Q: What does PBEsol give for Ta2V3Si [P63/mmc] (r2SCAN structure)?
A: The ρλ along the a axis at constant λ is 13.8 ×10⁻¹⁶ Ω m², the ρ₀λ product along c (constant mean free path approximation) is 9.11 ×10⁻¹⁶ Ω m² and the resistivity-mean free path product ρλ in the constant-λ approximation (from the orientationally averaged conductivity) is 11.8 ×10⁻¹⁶ Ω m².

Q: What does CCSD(T)//ωB97X-D3(BJ) give for the gas-phase dissociative electron attachment e⁻ + SnH3(SMe) → SnH3⁻ + SMe (remark: not checked against measurements)?
A: The thermodynamic energy threshold E$_{thr}$ at 0 K is 1.03 eV.

Task: estimate the ωB97M-V/SMD//B3LYP-D4 with no outer waters and a literature proton hydration energy result for the acid dissociation [Ni(C$_3$H$_3$O$_4$)(H$_2$O)$_4$]⁺ ⇌ [Ni(C$_3$H$_2$O$_4$)(H$_2$O)$_4$] + H⁺ in water (ligand, in any protonation state: malonate) (remark: this method missed its lab check; the method's mean absolute error on like measurements is 4.1 log units).
Answer: pK_a at 25 °C -0.3 and standard reaction Gibbs energy at 25 °C -1.6 kJ/mol

Q: What does RPBE//rev-vdW-DF2 give for the decomposition of surface-bound CH$_2$NH$_2$ to surface-bound CH$_2$NH and hydrogen adatom on Mo(321)?
A: The intrinsic activation energy of the surface step, from the adsorbed reactant is 1.26 eV.

Task: estimate the transition-state theory with Eckart tunneling on r²SCAN-D4//ωB97X-D3(BJ) result for the gas-phase ligand exchange TiCl4 + SiH2I2 → TiCl3I + SiH2ClI (remark: not checked against measurements).
Answer: log10 k$_{HPL}$ at 100 °C (k in cm³/molecule/s) -29.0, log10 k$_{HPL}$ at 200 °C (k in cm³/molecule/s) -26.0, log10 k$_{HPL}$ at 300 °C (k in cm³/molecule/s) -24.0 and log10 k$_{HPL}$ at 400 °C (k in cm³/molecule/s) -22.6

Task: estimate the r²SCAN-D4//ωB97X-D3(BJ) result for the gas-phase dissociative ionization e⁻ + SnH2(PH3) → SnH2 + PH3⁺ + 2 e⁻ (remark: not checked against measurements).
Answer: thermodynamic energy threshold E$_{thr}$ at 0 K 10.41 eV

Task: estimate the LC-ωPBE-D3(BJ)/SMD//B3LYP-D4 result for the aqueous cleavage of the Ge-O bond of Ge(OH)2F-OSiH3 (a cluster model of SiGe's oxide) by H2O2 (keeping its O-O bond) (plus 3 explicit H2O, etchant conc. 1 M, proceeding associatively) (remark: this method missed its lab check).
Answer: G$_{rel}$ of the product complex (25 °C, reference: infinitely separated reactants) 40.3 kJ/mol

Q: What does r2SCAN give for a Zn atom (bonded to 4 O at 1.91 to 2.00 Å) in a-InGaZnO$_4$ obtained at a quenching rate of 270 K ps⁻¹ (pristine, quenched model 6) (remark: such values missed their lab check; a learned potential made the glass)?
A: The nuclear quadrupole coupling constant C_Q of ⁶⁷Zn is -21.6 MHz and the quadrupolar asymmetry parameter η$_Q$ is 0.54.